Simulation summary

We ran ωB97M-V/SMD//B3LYP-D4 on the fourth transition state in the aqueous cleavage of the Si-N bond of Si(NH2)F2-NH2 (a cluster model of silicon nitride) by HF with H3O⁺ (3 further explicit waters, etchant at 1 mol/L, its parts already together, associative path; at this point: H transfer) and found that its Si-N Wiberg bond order (bond to the leaving group) is 0.47, its intrinsic atomic orbital charge on the central Si is 1.94 e and its intrinsic atomic orbital charge on the leaving N is -0.76 e.
We ran DFT (LDA) on a three-layer MoSe2/MoSe2/WSe2 van der Waals heterostructure in the AbA BaB AcA configuration (listed from the bottom up) (bottom-up stacking notation, uppercase anions, strained into a commensurate 1×1 cell) (remark: not checked against measurements) and found that its computed band gap is 0.94 eV.
We ran rev-vdW-DF2 on dissociation of adsorbed MoOBr4 into MoOBr3* and Br* on Si-terminated Mo3Si(110) (remark: this method missed its lab check) and found that its activation barrier from the adsorbed reactant is 0.12 eV and its energy of the transition state relative to the gas-phase reactant is -3.68 eV.
When an unsupported 5-cation-layer ZrO2 (-111) slab cleaved from the monoclinic P21/c phase (double-sided HF adsorption, 4 per side per 44 Å² cell) is calculated with r2SCAN+rVV10 (remark: not checked against measurements), the mean bond length of F bound to 1 cation (at the surface) is 2.02 Å, the mean Bader charge of F bound to 1 cation (at the surface) is -0.75 e, the mean bond length of F bound to 2 cations (at the surface) is 2.21 Å, the mean Bader charge of F bound to 2 cations (at the surface) is -0.77 e, the mean bond length of F bound to 3 cations (at the surface) is 2.27 Å and the mean Bader charge of F bound to 3 cations (at the surface) is -0.79 e.
When an O atom (bonded to 1 In, 1 Ga and 1 Zn; 3.83 Å from the defect) at an O vacancy holding two H (charge +2; as one H on metal and a hydroxyl; the missing O was bonded to 2 In and 2 Zn; nearest metals In at 2.0 Å, In at 2.2 Å, Zn at 2.2 Å, Zn at 2.3 Å and Ga at 3.4 Å) in InGaZnO4 in a low-density amorphous state at 5.24 g/cm³ is calculated with DFT-r2SCAN (remark: such values missed their lab check; a learned potential made the glass), the quadrupole coupling C_Q of ¹⁷O is 6.18 MHz and the field-gradient asymmetry η is 0.14.
We ran r2SCAN+rVV10 on an O vacancy near the interface of amorphous Al2O3 on amorphous InGaZn4O7 (2.2 Å into the amorphous InGaZn4O7 from interface 1, total charge 0, reaction: the O vacancy + H2 → 2 H on its cations) (remark: one path at one site in one model; not checked against measurements) and found that its energy of the final state relative to the neutral site alone and H2 in the gas is -0.46 eV.
We ran ωB97M-V//ωB97X-D3(BJ) on the gas-phase dissociative electron attachment e⁻ + AsH2(vinyl) → AsH(vinyl) + H⁻ (remark: not checked against measurements) and found that its thermochemical threshold energy at 0 K is 2.18 eV.
When NiSi (MnP-type) (101) twin GB with B interstitials (solute coverage of 0.99 nm⁻²) is calculated with RPBE (remark: not checked against measurements; a lower structure may exist), the segregation energy from the same sort of site in bulk NiSi (negative if bound) (most stable site) is -1.91 eV.
We ran RPBE//rev-vdW-DF2 on NH3* + I* → NH2* + HI* on Mo(321) (remark: not checked against measurements) and found that its reaction energy (each species adsorbed separately) is 1.22 eV.
We ran LC-ωPBE-D3(BJ)/SMD//B3LYP-D4 on Y-O bond breaking by H2O2(aq), without O-O scission, in Y2O3 modeled as an YCl2(H2O)-OY(OH)2(H2O) cluster (3 additional explicit waters, etchant concentration 1 mol/L, via initial coordination of the entering group to the metal) (remark: this method missed its lab check; includes the metal's uptake of water; the metal may hold too few waters; forms with a further bridge, which can be much lower, were left out) and found that its Gibbs energy of the reactant complex relative to the separated reactants (25 °C) is -80.1 kJ/mol, its Gibbs energy of the first transition state relative to the separated reactants (Y-O forms, 25 °C) is -50.2 kJ/mol, its Gibbs energy of the first intermediate relative to the separated reactants (with the bond whole and a new group other than water on the metal, 25 °C) is -77.0 kJ/mol, its Gibbs energy of the second intermediate relative to the separated reactants (with the bond whole and a new group other than water on the metal, 25 °C) is -86.0 kJ/mol, its Gibbs energy of the third transition state relative to the separated reactants (2 H transfers, 25 °C) is -55.0 kJ/mol and its Gibbs energy of the third intermediate relative to the separated reactants (with the bond whole and a new group other than water on the metal, 25 °C) is -54.6 kJ/mol.
We ran r2SCAN with HSE06 band edges on the point defect Fe_{i} in 4H-CSi (Δμi = 0 for all elements, relative to the elemental phases) (remark: a lower state may be missing; not checked against measurements) and found that its formation energy with Fermi level in mid gap is 5.40 eV and its most stable charge with Fermi level in mid gap is 1 e.
When the gas-phase reaction between RhF6 and atomic H yielding RhF5 and HF by abstraction is calculated with PBE0-D3(BJ)//ωB97X-D3(BJ) (remark: the same calculation in ωB97M-V missed its lab check on transition metals' reaction enthalpies), the reaction enthalpy at 298 K is -367.1 kJ/mol.
We ran DFT-r2SCAN on the point defect V_{Hf} in HfO4Zr in Pc, #7 (-2 charge state, polar o-phase, Hf and Zr ordered on alternate (001) planes) and found that its Bader charge of Zr (one atom 3.3 Å from the defect's centre) is 2.66 e, its Bader charge of Zr (mean over 3 atoms 3.4 Å from the defect's centre) is 2.66 e, its Bader charge of Hf (mean over 2 atoms 3.5 Å from the defect's centre) is 2.65 e, its Bader charge of O (mean over 2 atoms 3.6 Å from the defect's centre) is -1.31 e and its Bader charge of Hf (one atom 3.9 Å from the defect's centre) is 2.61 e.
We ran LC-ωPBE-D3(BJ)/SMD//B3LYP-D4 on the aqueous cleavage of the Al-N bond of Al(OH)2(H2O)-NHAl(OH)2(H2O) (a cluster model of AlN) by H2O2 (keeping its O-O bond) (3 additional explicit waters, etchant concentration 1 mol/L, via initial coordination of the entering group to the metal) (remark: this method missed its lab check; includes the metal's uptake of water; the metal may hold too few waters; forms with a further bridge, which can be much lower, were left out) and found that its Gibbs energy of the reactant complex relative to the separated reactants (25 °C) is -0.6 kJ/mol, its Gibbs energy of the first transition state relative to the separated reactants (Al-O forms, 25 °C) is 19.3 kJ/mol, its Gibbs energy of the first intermediate relative to the separated reactants (with the bond whole and a new group other than water on the metal, 25 °C) is 10.6 kJ/mol, its Gibbs energy of the second transition state relative to the separated reactants (2 H transfers, 25 °C) is 16.7 kJ/mol, its Gibbs energy of the second intermediate relative to the separated reactants (with the bond whole and a new group other than water on the metal, 25 °C) is 12.7 kJ/mol and its Gibbs energy of the third transition state relative to the separated reactants (Al-N breaks and H transfer, 25 °C) is 63.6 kJ/mol.
We ran r2SCAN+rVV10 on CO on clean InP(110) (molecular adsorption, coverage 0.68 nm⁻²) and found that its deformation energy of the surface is 0.02 eV, its deformation energy of the adsorbate is 0.00 eV, its interaction energy of the deformed adsorbate and surface is -0.42 eV, its nonlocal dispersion term of the adsorption energy is -0.10 eV, its zero-point energy change on adsorption is 0.04 eV and its highest harmonic wavenumber of the adsorbate is 2209 cm-1.
When the dissociative attachment process e + WCl5(NCO) → Cl + WCl4(NCO)⁻ in the gas phase is calculated with r2SCAN-D4//ωB97X-D3(BJ) (remark: not checked against measurements), the thermochemical threshold energy at 0 K is -0.52 eV.
We ran DFT-r2SCAN on vacant O site in amorphous In–Ga–Zn oxide (In:Ga:Zn = 3:1:2) (simulation cell of 168 atoms, sample ID 1, Fermi level at the conduction band bottom, energies vs. ½O2) (remark: a learned potential made the glass; not checked against measurements; corrected for the glass's own relaxation) and found that its lowest formation energy plus long-range migration barrier (charge +2) is 2.37 eV.
We ran PBE0-D3(BJ)//ωB97X-D3(BJ) on the reaction HfCl3(NCO)(g) + e⁻ → HfCl2(NCO)⁺(g) + Cl⁻(g) + e⁻ (remark: not checked against measurements) and found that its thermochemical threshold energy at 0 K is 9.24 eV.
We ran DFT-r2SCAN on Cu vacancy in Cu3Al in Pmmn (with the a axis shorter than b) (remark: not checked against measurements) and found that its migration volume (along a) is 2.4 Å³, its Vineyard attempt frequency (along a) is 5.7 THz and its magnitude of the saddle's imaginary frequency (along a) is 2.9 THz.
When interstitial C at the Σ5 (210)[001] symmetric tilt grain boundary in fluorite NiSi2 (most stable site, one solute atom per 1.30 nm²) is calculated with DFT-r2SCAN, the shortest C-Si distance from the solute is 1.83 Å, the shortest C-Ni distance from the solute is 1.99 Å, the Bader charge of the C solute is -2.46 e and the Voronoi volume of the C solute is 11.0 Å³.
When wurtzite AlN:Si with 6.25% cation-site substitution and 2.08% of cation sites vacant for charge compensation ((0001) growth plane, +2% biaxial strain, disorder represented by a single quasi-random Al44Si3N48 supercell) is calculated with r2SCAN+rVV10, the density is 3.176 g/cm³, the effective polar phonon frequency (perpendicular to c) is 638 cm-1 and the effective polar phonon frequency (along c) is 589 cm-1.
We ran DD-r2SCAN on Mg on Sn's site in rutile SnO2 in P42/mnm (in its lowest form at each charge) (remark: the supercell may bias an open shell's anisotropy; not checked against measurements) and found that its slope of the formation energy with tensile biaxial strain in the (001) plane (charge 0) is -75 meV/% and its slope of the formation energy with tensile strain under uniaxial stress along [100] (charge 0) is -15 meV/%.
When the reaction Si-O + H2O → Si-OH + H-O of one molecule with one Si-O bond in amorphous Si-O-C network in which 9% of the atoms are C and none are H (model stoichiometry Si42C10O64) (site selected as typical, Si–O distance 1.61 Å, first shell of 4 O for the attacked Si and 2 Si for the leaving O, Si–O–Si = 129°) is calculated with PBE0-D3(BJ) on r2SCAN+rVV10 geometries (remark: the glass is a bond-switching model), the computed gap of the cell at Γ (before the molecule comes) is 6.84 eV and the computed gap of the cell at Γ (with the molecule beside it, before it reacts) is 6.85 eV.
When one added water molecule (whole or as two hydroxyls) in amorphous In-Ga oxide (In:Ga = 2:1) (at a site beside a void where it rests at charge 0 as two hydroxyls, with O bonded to Ga at 1.86 Å, In at 2.16 Å, and O bonded to Ga at 1.87 Å, In at 2.17 Å) is calculated with HISS (remark: a learned potential made the glass; not checked against measurements, and a related check on crystals missed; one site in one model), the energy as two hydroxyls less that as the whole molecule is -0.98 eV.